First-principles data

Hf₃TeS₂H₃Br₃ in No. 8 by rev-vdW-DF2 (remark: doubtful: it includes the strain energy of another functional's geometry) → energy of mixing from HfSHBr and HfTeHBr in the R3m structure 3.225 meV/atom